tetragonal Cl2HK (#140) was studied in r2SCAN+D3(BJ), where its softest optical mode frequency at q = 0 (negative if unstable) equals 57.25 cm-1, its average high-frequency dielectric constant equals 2.503, its direction-averaged n(0) equals 1.582 and its refractive index difference ne − no equals -0.130.